First-principles data

* ZnHgSnGeP4 (#82): SG4 conduction-band effective mass 0.05 m0
* MgZn4Se5 (I-4): r2SCAN+D4 conduction-band effective mass 0.15 m0
* KRbAg2O4 (#38): TASK (remark: doubtful) conduction-band effective mass 2.36 m0
* K3NaSe4O10 (#6): SG4 (remark: doubtful) conduction-band effective mass 2.88 m0
* Ba3GeS3O2 (#35): r²SCAN conduction-band effective mass 0.77 m0
* Ge3CO8 (#5): MS-PBEl conduction-band effective mass 0.67 m0
* Hf2PtS4Se2 (#156): LDA conduction-band effective mass 0.44 m0
* SrRhO6I (#149): r²SCAN conduction-band effective mass 0.95 m0